{"compound": "pristine Ru(0001)", "system": "reaction RuO4 → RuO3* + O* at a full inhibitor layer of octylphosphonic acid (bound by OctPO3H2 → PC8H18O3* + ½ H2; 5.7 per nm²), less one molecule per cell,, surface cell area 1.57 nm², p = 10 Pa", "method": "transition-state theory on optB88-vdW//r2SCAN+rVV10", "remark": "not checked against measurements; a structure isn't fully relaxed; from a constrained structure, not a true saddle; other bonds change too; the reference layer relaxed to a lower form; the top may be a constrained point on the way into the layer; with estimated vibrations", "base-10 logarithm of the reverse rate coefficient in s⁻¹ at 250 °C": -2.1, "log10 of the probability of reaction per gas-surface collision at 250 °C": 0.0}
{"compound": "TiN (100), bare", "system": "reaction C5H9O2* → C5H9O* + O* at a full inhibitor layer of pivalic acid (bound by tBuCOOH → C5H9O2* + ½ H2; 3.9 per nm²), simulation cell cross-section 1.78 nm²", "method": "transition-state theory on optB88-vdW//r2SCAN+rVV10", "remark": "r2SCAN+rVV10 missed its lab check on layers' densities and losses; the products may lie far above their lowest places; with estimated vibrations", "base-10 logarithm of the reverse rate coefficient in s⁻¹ at 250 °C": 11.8}
{"compound": "amorphous MoO3 surface bearing 4.1 OH groups per square nanometer, a model of the native oxide on Mo metal", "system": "reaction Ru(EtCp)2 → C14H17Ru* + H* (by C-H scission; Ru(EtCp)2 = bis(ethylcyclopentadienyl)ruthenium) at a full inhibitor layer of ethanol (bound by EtOH + OH* → C2H5O* + H2O; 3.4 per nm²), less one molecule per cell,, surface cell area 1.46 nm², p = 10 Pa", "method": "transition-state theory on optB88-vdW//r2SCAN+rVV10", "remark": "not checked against measurements; from a constrained structure, not a true saddle; its electronic state is in doubt; one patch of a glass that a learned potential made; with estimated vibrations", "base-10 logarithm of the reverse rate coefficient in s⁻¹ at 250 °C": 0.5}
{"compound": "bare Cu(111)", "system": "reaction C2H5S* → C2H5* + S* at a full inhibitor layer of diethyl disulfide (bound by Et2S2 → 2 C2H5S*; 2.7 per nm²), 1.48 nm² cell", "method": "transition-state theory on optB88-vdW//r2SCAN+rVV10", "remark": "r2SCAN+rVV10 missed its lab check on layers' densities and losses; the products may lie far above their lowest places; with estimated vibrations", "base-10 logarithm of the reverse rate coefficient in s⁻¹ at 250 °C": 6.0}
{"compound": "pristine Pt(111)", "system": "reaction C2H3O2* + H2 → AcOH + H* at a full inhibitor layer of acetic acid (bound by AcOH → C2H3O2* + ½ H2; 7.2 per nm²), surface cell area 1.67 nm², p = 10 Pa", "method": "transition-state theory on r2SCAN+rVV10", "remark": "this method missed its lab check on layers' densities and losses", "base-10 logarithm of the reverse rate coefficient in s⁻¹ at 250 °C": 6.0, "Arrhenius activation energy of the gaseous product's desorption step, 250 °C [eV]": 0.57, "log10 of the prefactor of desorption of the gaseous product in s⁻¹ at 250 °C": 16.8, "log10[k_des(product) (s⁻¹)] at 250 °C": 11.3, "log10 of the probability of reaction per gas-surface collision at 250 °C": -3.8}
{"compound": "a-HfO2 (6.7 OH/nm²)", "system": "reaction O-H* + MoCl5 → O-MoCl4* + HCl at a full inhibitor layer of acetylacetone (enol) (bound by Hacac + OH* → C5H7O2* + H2O; 3.3 per nm²), surface cell area 1.19 nm², p = 10 Pa", "method": "transition-state theory on r2SCAN+rVV10", "remark": "not checked against measurements; a product has no bond to the surface, and might desorb; a surface atom is drawn up, over an unknown barrier; from a constrained structure, not a true saddle; one patch of a glass that a learned potential made; with estimated vibrations", "base-10 logarithm of the reverse rate coefficient in s⁻¹ at 400 °C": 4.7}
{"compound": "a-WO3 with 4.1 OH/nm² (W native oxide model)", "system": "reaction C5H13O3Si* + H2 → C5H14O3Si + H* at a full inhibitor layer of trimethoxy(propyl)silane (bound by Si(nPr)(OMe)3 + H* → SiC5H13O2* + CH4O; 2.0 per nm²), surface cell area 1.46 nm², p = 10 Pa", "method": "transition-state theory on ωB97M-V//r2SCAN+rVV10", "remark": "r2SCAN+rVV10 missed its lab check on layers' densities and losses; one patch of a glass that a learned potential made; the reference surface relaxed to a lower form", "base-10 logarithm of the reverse rate coefficient in s⁻¹ at 250 °C": 4.8, "log10[k_des(product) (s⁻¹)] at 250 °C": 12.5, "log10 of the probability of reaction per gas-surface collision at 250 °C": -24.4}
{"compound": "bare C54 TiSi2(001) surface", "system": "reaction C6H6N* + H2 → aniline + H* at a full inhibitor layer of aniline (bound by aniline → C6H6N* + H*; 4.5 per nm²), surface cell area 1.57 nm², p = 10 Pa", "method": "transition-state theory on rev-vdW-DF2//r2SCAN+rVV10", "remark": "r2SCAN+rVV10 missed its lab check on layers' densities and losses; other bonds change too; the slab has a lower form", "base-10 logarithm of the reverse rate coefficient in s⁻¹ at 250 °C": 4.1, "Arrhenius activation energy of the gaseous product's desorption step, 250 °C [eV]": 1.50, "log10[k_des(product) (s⁻¹)] at 250 °C": 3.6}